Calculated properties

## hexagonal SrHgSi (P6_3/mmc, #194)
PET-OMat-S (machine-learned potential) results
lowest zone-center optical phonon frequency (negative if imaginary): -25.74 cm^-1

## Mg3ZnO4 (P-6m2)
PET-MAD-S 1.6 (machine-learned potential) results
mean κ_lat (T = 300 K): 31.73 W m⁻¹ K⁻¹
κ_lat ⊥ c at 300 K: 27.53 W m⁻¹ K⁻¹
c-axis lattice thermal conductivity at 300 K: 40.12 W m⁻¹ K⁻¹
lattice thermal conductivity (κxx + κyy + κzz)/3 at 300 K with one isotope per element: 33.27 W m⁻¹ K⁻¹

## cubic HfTa (Fd-3m, #227)
r²SCAN results
density of states within about 0.2 eV of the Fermi energy: 1.540 states/eV per atom
average vF: 4.042 10⁵ m/s

## tetragonal TaCuGeSi (P4/nmm, #129)
GGA-PBEsol results
remark: without LO-TO splitting
highest-frequency Γ mode without LO–TO splitting: 347 cm^-1